DFT results

α-quartz SiO₂ in P3₂21, trigonal, iridium-on-silicon substitution, net charge +1 e; r2SCAN (remark: such values missed their lab check); initial-state O 1s binding-energy shift from the perfect crystal (one atom 3.5 Å from the defect's centre) 0.81 eV; initial-state O 1s binding-energy shift from the perfect crystal (one atom 3.6 Å from the defect's centre, the lower in value of 2 sorts there) 0.70 eV; initial-state O 1s binding-energy shift from the perfect crystal (one atom 3.6 Å from the defect's centre, the higher in value of 2 sorts there) 1.09 eV; initial-state O 1s binding-energy shift from the perfect crystal (one atom 3.7 Å from the defect's centre) 0.72 eV; initial-state O 1s binding-energy shift from the perfect crystal (one atom 3.9 Å from the defect's centre) 1.07 eV
m-HfO₂, complex of an oxygen interstitial and a tin-on-hafnium substitution, net charge -2 e; r2SCAN (remark: such values missed their lab check); initial-state O 1s binding-energy shift from the perfect crystal (one atom 1.6 Å from the defect's centre, the lower in value of 2 sorts there) -1.30 eV; initial-state O 1s binding-energy shift from the perfect crystal (one atom 1.6 Å from the defect's centre, the higher in value of 2 sorts there) -0.79 eV; initial-state O 1s binding-energy shift from the perfect crystal (one atom 2.0 Å from the defect's centre) -0.21 eV; initial-state O 1s binding-energy shift from the perfect crystal (one atom 2.1 Å from the defect's centre) -0.36 eV; initial-state O 1s binding-energy shift from the perfect crystal (one atom 2.2 Å from the defect's centre) -0.13 eV; initial-state O 1s binding-energy shift from the perfect crystal (one atom 2.8 Å from the defect's centre) -0.59 eV